DFT results

## IOF3(001) slab (space group P212121), F-terminated, with F and I beneath, from the bulk band edges
HSE06 results
ionization potential: 9.7 eV

## Ba3OS2(10-11) slab (space group P-3m1), terminated by a half layer of O, with Ba beneath, from the bulk band edges
r²SCAN+rVV10 results
ionization potential: 4.3 eV

## CuCd2(PO4)2(011) slab (space group P-1), Cd-terminated, with O beneath, from the bulk band edges
r²SCAN results
ionization potential: 6.4 eV

## Y2Be2GeO7 (space group P-421m), (201) surface, ending in 2 O over O, from the bulk band edges
HSE06 results
ionization potential: 7.6 eV

## delafossite CuFeO2(11-20) slab, CuFeO2-terminated, with CuFeO2 beneath, from the bulk band edges
r²SCAN+U results
ionization potential: 4.8 eV

## La4Ti3O12 (space group R-3), (0001) surface, ending in La over 3 O, from the bulk band edges
r²SCAN results
ionization potential: 5.5 eV

## magnesium zinc telluride MgZn3Te4 (space group I-42m), (110)-oriented surface, MgZnTe2-terminated, with Te beneath, from the bulk band edges
HSE06 results
ionization potential: 5.8 eV

## barium hafnium sulfide Ba4Hf3S10 (space group I4/mmm), (100)-oriented surface, Ba4Hf3S10-terminated, with Ba4Hf3S10 beneath, from the bulk band edges
r²SCAN+rVV10 results
ionization potential: 5.0 eV

## Cu2CdSiTe2Se2(113) slab (space group Fmm2), Cu-terminated, with Se beneath, from the bulk band edges
HSE06 results
ionization potential: 5.5 eV

## Sr2Ge3O8 (space group C2/m), (100) surface, ending in Sr over O, from the bulk band edges
r²SCAN results
ionization potential: 2.6 eV

## wurtzite-derived Mg2SbN3(010) slab (space group Cmc21), Mg2SbN3-terminated, with Mg2SbN3 beneath, from the bulk band edges
HSE06 results
ionization potential: 5.9 eV

## magnesium cadmium selenide MgCd2Se3 (space group Imm2), (132)-oriented surface, MgCd2Se3-terminated, with MgCd2Se3 beneath, from the bulk band edges
HSE06 results
ionization potential: 6.5 eV